r²SCAN predicts that K2Fe5Se5 [I4/m] has a density of 4.58 g/cm³, an energy above competing phases of 45 meV/atom and a cohesive energy of 3.80 eV/atom.
r²SCAN gives Heusler Cu2TiIn [Fm-3m] a density of 8.08 g/cm³, an energy above competing phases of 3 meV/atom, a cohesive energy of 3.88 eV/atom and a states at Fermi level of 0.45 per eV per atom.
r²SCAN predicts that Tb5GeSi2 [I4/mcm] (NSP calculation) has a density of 7.86 g/cm³ and a states at Fermi level of 1.165 per eV per atom.
r²SCAN predicts that BaMg5Hg2 [Immm] has a density of 5.22 g/cm³, an energy above competing phases of -1 meV/atom, a cohesive energy of 1.72 eV/atom and a states at Fermi level of 0.48 per eV per atom.
r²SCAN predicts that enargite-type copper selenophosphate has a density of 5.48 g/cm³, an energy above competing phases of -18 meV/atom and a cohesive energy of 3.36 eV/atom.
r2SCAN+U predicts that ZnFeO(PO4) [Cc] has a density of 4.17 g/cm³ and an energy above competing phases of 38 meV/atom.
r²SCAN predicts that YAl3Ge3 [R-3] has a density of 4.20 g/cm³, an energy above competing phases of -5 meV/atom, a cohesive energy of 4.14 eV/atom and a states at Fermi level of 0.11 per eV per atom.
r²SCAN predicts that NaCl-type rubidium iodide has a density of 3.48 g/cm³, an energy above competing phases of -284 meV/atom and a cohesive energy of 2.73 eV/atom. Experiment gives it a density of 3.55 g/cm³ (NaCl type) and a cohesive energy of 123.6 kcal/mol.
r²SCAN gives ZnTi4N3 [P6_3/mmc] a density of 5.53 g/cm³, an energy above competing phases of 26 meV/atom, a cohesive energy of 5.87 eV/atom and a states at Fermi level of 0.53 per eV per atom.
r²SCAN gives LiNiO2 (lithium nickel dioxide) [C2/m] a density of 4.87 g/cm³, an energy above competing phases of 6 meV/atom and a cohesive energy of 4.53 eV/atom. When LiNiO2 (R-3m) is measured, the density is 4.8 g/cm³.
PBEsol predicts that C15 YIr2 has a density of 14.95 g/cm³, an energy above competing phases of -164 meV/atom and a states at Fermi level of 0.55 per eV per atom.
r2SCAN+rVV10 predicts that Fe5Ge2 [R-3m] has a density of 8.30 g/cm³, an energy above competing phases of 46 meV/atom, a cohesive energy of 4.72 eV/atom and a states at Fermi level of 0.44 per eV per atom.